We ran r2SCAN+rVV10 with dielectric-dependent hybrid r2SCAN band edges on F-43m CdS (110)/P-4m2 AlInP2 (100) [zincblende (110)], fit 3 (remark: this method missed its lab check) and found that its valence band offset of the film with respect to the substrate is -1.13 eV and its conduction band offset of the film with respect to the substrate is -0.90 eV.
We ran r2SCAN+rVV10 with HSE06 band edges on I4/mmm Ba4As2O (101)/I4/mmm Ba2ZnN2 (101) and found that its valence band offset of the film with respect to the substrate is 0.59 eV and its conduction band offset of the film with respect to the substrate is 0.54 eV.
When I4/mmm K2MgH4 (001)/F-43m ScNiSb (100) is calculated with r2SCAN+rVV10 with HSE06 band edges, the valence band offset of the film with respect to the substrate is -3.17 eV and the conduction band offset of the film with respect to the substrate is 1.07 eV.
We ran r2SCAN+rVV10 on F-43m GaAs (110)/P-4m2 Si3Ge (112) [diamond structure (110)] (remark: not checked against measurements) and found that its valence band offset of the film with respect to the substrate is -0.15 eV and its conduction band offset of the film with respect to the substrate is 0.32 eV.
When F-43m AlP(111)A on F-43m AlAs(111)B, fit 4 is calculated with r2SCAN+rVV10 with HSE06 band edges (remark: not checked against measurements), the valence band offset of the film with respect to the substrate is -0.72 eV and the conduction band offset of the film with respect to the substrate is -0.44 eV.
We ran r2SCAN+rVV10 with HSE06 band edges on Fd-3m CoCr2O4 (100)/P63mc InN (11-20) and found that its valence band offset of the film with respect to the substrate is -0.08 eV and its conduction band offset of the film with respect to the substrate is 3.09 eV.
We ran hybrid DFT (HSE06) on F-43m AlAs(110) on I-42d CdSiAs2(110) (remark: not checked against measurements) and found that its valence band offset of the film with respect to the substrate is -0.35 eV and its conduction band offset of the film with respect to the substrate is 0.17 eV.
When Pmn21 Cu2HgSiSe4 (110)/P21/m V2O5 (001) is calculated with r2SCAN+rVV10 with HSE06 band edges, the valence band offset of the film with respect to the substrate is 2.01 eV and the conduction band offset of the film with respect to the substrate is 0.22 eV.
When F-43m ZnSe (100)/Immm K2PtS2 (011) is calculated with r2SCAN+rVV10 with HSE06 band edges, the valence band offset of the film with respect to the substrate is 0.32 eV and the conduction band offset of the film with respect to the substrate is 0.26 eV.
We ran r2SCAN+rVV10 with dielectric-dependent hybrid r2SCAN band edges on I-42d CuAlTe2 (001)/F-43m CdS (100), fit 2 (remark: not checked against measurements) and found that its valence band offset of the film with respect to the substrate is 1.90 eV and its conduction band offset of the film with respect to the substrate is 1.53 eV.
When I-42d CuAlTe2 (110)/F-43m InP (110) is calculated with r2SCAN+rVV10, the valence band offset of the film with respect to the substrate is 0.69 eV.
When Pmmn CrSBr (001)/Pbcm PbO (100) is calculated with r2SCAN+rVV10 with HSE06 band edges, the valence band offset of the film with respect to the substrate is -0.85 eV and the conduction band offset of the film with respect to the substrate is -2.02 eV.
When I-42d MgGeP2 (001)/Fd-3m Si (100), fit 3 is calculated with hybrid DFT (HSE06) (remark: this method missed its lab check), the valence band offset of the film with respect to the substrate is -0.20 eV and the conduction band offset of the film with respect to the substrate is 0.76 eV.
We ran hybrid DFT (HSE06) on P-4m2 AlGaAs2 (001) [zincblende (100)]/F-43m AlAs (100), fit 2 (remark: not checked against measurements) and found that its valence band offset of the film with respect to the substrate is 0.26 eV and its conduction band offset of the film with respect to the substrate is 0.05 eV.
We ran r2SCAN+rVV10 on I-42d MgGeP2 (001)/F-43m AlAs (100), fit 2 (remark: not checked against measurements) and found that its valence band offset of the film with respect to the substrate is -0.11 eV and its conduction band offset of the film with respect to the substrate is -0.10 eV.
We ran r2SCAN+rVV10 with HSE06 band edges on Pnma BaCl2 (001)/C2/c Lu2SiO5 (11-1) and found that its valence band offset of the film with respect to the substrate is -0.09 eV and its conduction band offset of the film with respect to the substrate is -0.36 eV.